Within DFT (r2SCAN), Ni3In2Sb in P3m1 is found to have a formation energy of -0.19 eV/atom. Within DFT (r2SCAN), TiTaO₇P in Pc, no. 7 is found to have a formation energy of -2.91 eV/atom. Tl₃Si₂₆ in P3̄m1, no. 164 was studied in DFT (PBEsol), where its formation energy equals 0.04 eV/atom. Within r2SCAN+rVV10, Rh₆CsTe₂ in P4/mmm, no. 123 is found to have a formation energy of -0.26 eV/atom. Within rev-vdW-DF2, WPd₂Te₆ in P3̄1m, no. 162 is found to have a formation energy of -0.08 eV/atom. VAl₂Te₄ in Cmmm, no. 65 was studied in r2SCAN+rVV10, where its formation energy equals -0.51 eV/atom. Within r2SCAN+rVV10, Zn₇Hf₃Sr₂ in P3m1, no. 156 is found to have a formation energy of -0.21 eV/atom. AgNaP₆O₁₆ in P1, no. 1 was studied in r2SCAN+rVV10, where its formation energy equals -2.12 eV/atom.